Compound & System & Theory & Remark & Binding energy of the W 4f7/2 photoemission line (zero at the Fermi level, calibrated using one measured line) [eV] & ΔBE(W 4f7/2) vs. the substrate peak [eV] & W 4f7/2 XPS shift due to initial-state effects, measured from the substrate's own peak [eV] & W 4f7/2 XPS shift due to final-state effects, measured from the substrate's own peak [eV] \\
\hline
adsorbate-free W (110) facet & surface W atom (bonded to 10 W, and to F of the adsorbate; level with the adsorbate-free surface's top heavy atom; one of 5 alike) beside reacted SF6 (split into FS (on W) and 5 × F (on W)), adsorbate coverage of 0.88 per nm² & r2SCAN ΔSCF on r2SCAN+rVV10 geometries & its lab check passed, but had no case like this; other products may be lower & 31.35 & -0.04 & 0.12 & -0.16 \\